{"formula": "Al₂GaB₃N₆", "sg": "Amm2", "xc": "LDA", "mean electron mass [electron masses]": 0.61}
{"formula": "LuAP", "sg": "C2/m", "case": "P = 4 GPa", "xc": "PBE", "mean electron mass [electron masses]": 0.86}
{"formula": "Hg₂CaSb₂", "sg": "I4/mmm", "xc": "r2SCAN", "density of states within about 0.2 eV of the Fermi level [states/eV per atom]": 0.410}
{"formula": "ZnHg₇Se₃Te₅", "sg": "R3m", "xc": "Stillinger-Weber (force field)", "shear modulus (Hill average) [GPa]": 16.32, "Young's modulus (Hill average) [GPa]": 43.86, "elastic constant C11 [GPa]": 71.73, "elastic constant C12 [GPa]": 36.52, "elastic constant C13 [GPa]": 33.23, "elastic constant C33 [GPa]": 71.82}
{"formula": "Ru₃Ir", "sg": "Pm3̄m", "xc": "PBEsol", "energy of formation [eV per atom]": 0.02}
{"formula": "TaW₃S₄Se₄", "sg": "P3m1", "case": "(0001) plane strained biaxially by +1.6%, remaining dimensions unchanged", "xc": "LDA", "density of states within about 0.4 eV of the Fermi level [states/eV per atom]": 0.188}
{"formula": "Ga₇N₆As", "sg": "R3m", "xc": "PET-OMAD-S (machine-learned potential)", "bulk modulus [GPa]": 147}
{"formula": "Zr₂HfS₆", "case": "freestanding sheet, uniaxial strain of +3% in the sheet plane, transverse to the shortest primitive vector", "xc": "PBEsol", "electron affinity [eV]": 5.28}
{"formula": "Ag2InGaTe4", "sg": "Ama2", "case": "-2% biaxial strain in the (001) plane", "xc": "PBE", "lattice constant a [Å]": 8.962, "lattice constant b [Å]": 8.935, "lattice constant c [Å]": 13.26, "density [g/cm³]": 5.696, "mean distance to the nearest neighbour [Å]": 2.719, "shortest distance from Te to its first shell of neighbours [Å]": 2.683}
{"formula": "In₄Pd₃Au", "sg": "P3m1", "xc": "MACE-MPA-0 (machine-learned potential)", "lowest optical phonon at the zone centre (negative if imaginary) [cm⁻¹]": 20.56}
{"formula": "AlIn₆PAs₆", "sg": "Cm", "case": "+2% biaxial strain parallel to (010)", "xc": "PBEsol", "energy relative to the unstrained cell [meV/atom]": 7.408, "mean in-plane stress, positive in tension [GPa]": 2.196}
{"formula": "ZrSe2", "sg": "P42/nmc", "xc": "PET-MAD-S 1.6 (machine-learned potential)", "volume [Å³ per atom]": 24.5}